When the reaction RuCp2* → Ru(Cp)* + (Cp)* on Ru(10-15) precovered with 1.8 (Cp) per nm² (slab cell with a surface area of 1.69 nm²) is calculated with optB88-vdW//rev-vdW-DF2 (remark: the same calculation in rev-vdW-DF2 missed its lab check on clean surfaces' barriers; the barrier may be too high, as the path starts above the reactants' lowest state), the barrier height from the adsorbed reactant to the transition state is 0.61 eV and the transition-state energy referenced to the vapour-phase reactant is -1.42 eV.